DFT results

Crystal; Space group; Functional; Remark; Result
Lu7Ni2Te2; Imm2; r²SCAN; metallic, and in good metals electrons carry most of the heat; "bulk-to-shear modulus ratio 1.88; speed of sound (longitudinal) 3.45 km s⁻¹; transverse elastic wave velocity vt 1.92 km s⁻¹; vm 2.14 km s⁻¹; θ_Debye 220 K; minimum lattice contribution to the thermal conductivity 0.48 W/m·K"
Sn4Li5Na; R3m, no. 160; r²SCAN; -; "Im ε_inter at ħω = 0.5 eV 66; Im ε_inter at ħω = 0.75 eV 36; Im ε_inter at ħω = 1 eV 13; Im ε_inter at ħω = 1.25 eV 12; Im ε_inter at ħω = 1.5 eV 13; Im ε_inter at ħω = 2 eV 14"
PbBa2B6O12; R-3c, no. 167; r²SCAN; -; "occupation n_2p per B atom 1.1; B 2p-band center vs. VBM (occupied states) -5.54 eV; occupation n_2p per O atom 5.0; O 2p-band center vs. VBM (occupied states) -3.51 eV"
Zn3Ga; Pm-3m; r²SCAN; -; "PDOS(EF) of zinc 3d orbitals per eV per atom of Zn 0.011; PDOS(EF) of gallium 4s orbitals per eV per atom of Ga 0.066; PDOS(EF) of gallium 4p orbitals per eV per atom of Ga 0.39"
C2H6ClN3OS; P2_1/c, no. 14; r2SCAN+rVV10 shifted to the HSE06 gap; -; "n∞ 1.76; electronic part of the relative permittivity (εel) 3.10; real part of the complex refractive index at 589 nm 1.79; zero-frequency electronic birefringence Δn(0) 0.137; birefringence value (Δn) at λ = 589 nm 0.148; Abbe number Vd 31"
Pt2Pd4B; Fddd, no. 70; r²SCAN; -; "real part of the dielectric function at 633 nm -11; imaginary relative permittivity (2nk) at 633 nm 18"
SrMgPt2Zn2; P-3m1; r²SCAN; -; B0 79 GPa
Pt2Pd5Ni2; C2/m, no. 12; r²SCAN; -; magnetization M 0.48 μB/atom